DFT results

Formula & Space group & Case & Functional & Result & lab value \\
\hline
silver magnesium telluride (Ag$_{2}$MgTe$_{2}$) & Fdd2, no. 43 & (100) face & r2SCAN+rVV10 & surface energy γ 0.30 J/m^2 & - \\
Cd2SiO4 & Fd-3m & - & r²SCAN & crystallographic density D$_{x}$ 6.41 g/cm³; ΔE vs. competing phases 119 meV atom⁻¹; cohesive energy (E$_{coh}$) 4.55 eV/atom & - \\
Ti$_{3}$B$_{4}$N & R$\bar{3}$m, no. 166 & - & r2SCAN, quasi-harmonic to first order & r²SCAN linear thermal expansion coefficient α$_{c}$ at 300 K 7.1 ppm/K & - \\
Ta-Tc compound Ta$_{3}$Tc & P4/nmm, no. 129 & (104) face & r²SCAN & work function φ 4.74 eV & - \\
tungsten trioxide & Fd$\bar{3}$m, no. 227 & - & r2SCAN+U & bulk elastic modulus 138 GPa & WO3 (P21/c): bulk modulus = 27 GPa \\
calcium scandium nitride (Ca$_{10}$Sc$_{2}$N$_{7}$) & P$\bar{3}$m1, no. 164 & - & r²SCAN & net spin moment 0.00 μB/atom & - \\
copper gallium telluride (Cu$_{2}$Ga$_{4}$Te$_{7}$) & C2, no. 5 & temperature: 300 & r²SCAN & LTC in the direction of easiest heat flow at 300 K from the phonon Boltzmann equation at the r2SCAN level 6.64 W/m·K; mean κ$_{lat}$ at 300 K with no phonon–isotope scattering (r2SCAN phonon BTE) 6.04 W/m·K; r2SCAN BTE 4ph share of heat-carrying phonon scattering at T = 300 K 9.7 %; phonon mean free path at 50% cumulative lattice thermal conductivity at 300 K (BTE, r2SCAN) 142.7 nm; a-axis lattice thermal conductivity at 300 K (r2SCAN, phonon BTE) 6.61 W/m·K; b-axis lattice thermal conductivity at 300 K from the Boltzmann transport equation with r2SCAN 5.75 W/m·K & - \\
tantalum tungsten oxide (Ta$_{2}$W$_{2}$O$_{11}$) & C2/m, no. 12 & - & r2SCAN+U & mean atomic volume 13.8 Å³/atom & - \\
Ag3CuSi2Te6 & P-1 & (011) surface & r2SCAN+rVV10 & surface energy γ 0.32 J/m^2 & - \\
TaSiAs & P4/nmm, no. 129 & - & r2SCAN, from the Fermi surface & direction-averaged plasma frequency 2.75 eV & - \\
LiVO3 & R3c & - & r²SCAN & net spin moment 0.00 μB/atom & - \\
lithium beryllium phosphide (LiBeP) & R3m, no. 160 & (11$\bar{2}$0) face & r²SCAN & surface energy γ 0.70 J/m^2 & - \\
Ti3B2N2 & R-3m & - & r²SCAN & G 227 GPa; Young's modulus (Y) 535 GPa & - \\
Ti$_{3}$B$_{4}$C & R$\bar{3}$m, no. 166 & - & r²SCAN & crystallographic density D$_{x}$ 4.62 g/cm³; ΔE vs. competing phases 8 meV atom⁻¹; cohesive energy (E$_{coh}$) 6.88 eV/atom; density of states at the Fermi energy 0.11 per eV per atom & - \\
Co-Zn compound CoZn$_{3}$ & R3, no. 146 & - & r²SCAN & crystallographic density D$_{x}$ 8.18 g/cm³; ΔE vs. competing phases 51 meV atom⁻¹; cohesive energy (E$_{coh}$) 2.30 eV/atom; density of states at the Fermi energy 0.47 per eV per atom & - \\
lead zirconate & Pbam, no. 55 & - & r²SCAN & bulk elastic modulus 125 GPa & bulk modulus = 102 GPa \\